Calculated properties

Calculations on BiTi3Te (P21/m) with r²SCAN yield a Ti-3d N(E_F) per eV per Ti atom of 0.83, a Bi-6s N(E_F) per eV per Bi atom of 0.008, a Bi-6p N(E_F) per eV per Bi atom of 0.12, a Te-5s N(E_F) per eV per Te atom of 0.009 and a Te-5p N(E_F) per eV per Te atom of 0.088.

With r2SCAN+U, we obtain for BaCoSe2O6 (C2/c) a rigidity modulus of 20.3 GPa, a Young's modulus of elasticity of 52.6 GPa, a Poisson's ratio of 0.30, a crystal density of 4.52 g cm⁻³, a bulk modulus of 32.8 GPa and a universal elastic anisotropy index of 2.3.

With r²SCAN, we obtain for Cr2WTa (Fm-3m) an atomic volume of 14.1 A^3/atom.

Calculations on Sr4PdPt3 (Pmm2) with r²SCAN yield a L* of 70, a CIELAB red-green coordinate a* of 1, a b* of -4 and a metric chroma C*_ab of 4.

With r²SCAN, we obtain for In5Pd (Pmma) a ratio of absorption cross-section to particle volume for a small sphere suspended in water at wavelengths of 400 to 700 nm of 7.7 μm²/μm³ and a ratio of absorption cross-section to particle volume for a small sphere suspended in water at wavelengths of 700 to 1350 nm of 1.8 μm²/μm³.

With r²SCAN, we obtain for Al2Ga4Sr3 (C2/m) a plasma energy of 2.73 eV, a root-mean-square Fermi velocity of 4.42 ×10⁵ m/s, a resistivity–mean free path product (ρλ) of 30.8 ×10⁻¹⁶ Ω m², a minimum plasma frequency of 1.98 eV, a maximum plasma energy ħω_p of 3.42 eV and a figure of merit ρλ along the optimal transport axis of 19.9 ×10⁻¹⁶ Ω m².

With r²SCAN, we obtain for MgPd14Sb (P4/mmm) a 4d orbital population per Pd atom (occupied states) of 9.3, a centre of gravity of the occupied Pd 4d states with respect to the Fermi energy of -2.53 eV, a 5s orbital population per Sb atom (occupied states) of 1.5, a centre of gravity of the occupied Sb 5s states with respect to the Fermi energy of -10.41 eV, a 5p orbital population per Sb atom (occupied states) of 3.1 and a centre of gravity of the occupied Sb 5p states with respect to the Fermi energy of -4.98 eV.

In the lab, MnNi3 (Pm-3m) shows an ordered moment of 3.18 μB (powder, for Mn, ordered, W = 0.905, neutron diffraction). Calculations on MnNi3 (Cmmm) with r²SCAN yield a manganese site moment of 3.52 μB.

With r²SCAN, we obtain for Fe9W2Sc (R-3m) an electronic DOS at the Fermi energy of 0.55 per eV per atom.

Calculations on Ir3Ni (I4/mmm) with r²SCAN yield an average QTAIM charge of Ni of 0.40 e and an average QTAIM charge of Ir of -0.13 e.

Calculations on Zn8Cu2Ir (Immm) with r²SCAN yield a 450 nm reflectance of 55 %, a 550 nm reflectance of 58 %, a 633 nm reflectance of 67 % and a 650 nm reflectance of 67 %.

Calculations on BaTi3Bi4 (Fmmm) with r2SCAN+rVV10 yield a Ba-5d N(E_F) per eV per Ba atom of 0.10, a Ti-3d N(E_F) per eV per Ti atom of 0.66, a Bi-6s N(E_F) per eV per Bi atom of 0.004 and a Bi-6p N(E_F) per eV per Bi atom of 0.12.